First-principles data

With r2SCAN meta-GGA, we obtain for face-centered cubic Ru(110) surface (t_film = 4.0 Å) a surface energy per unit area of 3.0 J/m2.

Calculations on Cd4 Mg1 S3 Se2(112̄0) surface (space group R3m) (t_film = 4.2 Å) with MS0 yield an electron affinity (EA) of 3.5 eV.

Calculations on Ag5 Cu1 Sn6 (space group R3̄) with DFT (PBEsol) yield a shear sound speed (polycrystalline) of 1.723 km s⁻¹ and a Debye characteristic temperature from elastic data of 206.5 K.

With DFT-LDA, we obtain for Na_K⁰ (next to 4 As, 4 K and 3 Na) in As2 K3 Na2 Rb1 (space group P3m1) (32 atoms per supercell, pure elements as reference) (remark: doubtful: it includes the strain energy of another functional's geometry) an E_form of 0.2 eV.

Calculations on Mg2SeIBr (space group C2/m) with r²SCAN+D3(BJ) yield a VRH shear modulus G of 13.11 GPa, a Young's modulus (Voigt–Reuss–Hill average) of 33.71 GPa, a mixing energy relative to Mg₂SeI₂ and Mg₂SeBr₂ in the P3̄m1 structure of -0.521 meV per atom and a Hill-averaged Poisson ratio of 0.286.

With HSE06 hybrid DFT, we obtain for Au1 Cl6 Cu1 Rb2(100) surface (space group I4/mmm) (t_film = 14.0 Å) a ⟨dNN⟩ of 2.505 Å, an extent of the slab's atomic coordinates along the surface normal of 14.31 Å and a minimum atomic pair distance r_min of 2.130 Å.

Calculations on a (110) film of Bi1 Ta1 Ti2 (about 12 Å thick, with arsenic in place of the outermost bismuth) with DFT (PBEsol) yield a ⟨dNN⟩ of 2.761 Å, a separation of the outermost nuclei along the surface normal of 9.881 Å and a minimum distance d_min from a substitution site to any atom in the rest of the slab of 2.881 Å.

With r²SCAN+D3(BJ)-ATM, we obtain for As_Te (site 2 of 2) in Ga8 S1 Se5 Te2 (space group P1) (1 in every 4 substituted) (remark: doubtful) a calculated widest DOS gap near the Fermi level EF of 0.891 eV.